Computed values

When rutile TiO2–SnO2 with (100) superlattice ordering (5 and 1 cation planes in turn, stress-free) is calculated with LDA (remark: not checked against measurements; the rutile cell can't hold a distortion that may lower it), the energy with respect to 0.833 rutile TiO2 + 0.167 rutile SnO2 is 40.4 meV per formula unit.